With DFT-HSE06, we obtain for CaGa2I8 in C2/m a theoretical band gap of 3.18 eV.
Calculations on CsAg7S4 in P4/n with DFT-HSE06 yield a theoretical band gap of 1.35 eV.